First-principles data

## Cu₂BiNaF₈ (I422)
r²SCAN shifted to the HSE06 gap results
ordinary index n_o at 589 nm (E ⊥ c): 1.59
index of refraction for c-polarized light (589 nm): 1.63